Calculated properties

With rev-vdW-DF2//r²SCAN+rVV10, we obtain for HBr adsorbed on amorphous SiO$_{2}$ functionalized with Si-CH$_{3}$ groups at 4.1 per nm² (adsorbed without dissociation, 0.69/nm²) (remark: not checked against measurements; one small patch, and a learned potential made the glass) an adsorption energy, defined as E(adsorbate/surface) − E(surface) − E(free adsorbate) of -0.35 eV.